DFT results

r²SCAN predicts that the lanthanum iridium gallium germanide LaIr2GaGe in P4/nmm, no. 129 has an average interband ε₂ between 800 and 2500 nm of 25.

r²SCAN predicts that LaCoSiN in P4/nmm has an average interband ε₂ between 800 and 2500 nm of 9.0.

r²SCAN predicts that ordered SrIn0.5Ga1.5Al2 in P-4m2, no. 115 has an average interband ε₂ between 800 and 2500 nm of 23.

r²SCAN predicts that the palladium silicide Pd4Si in Fdd2, no. 43 has an average interband ε₂ between 800 and 2500 nm of 27.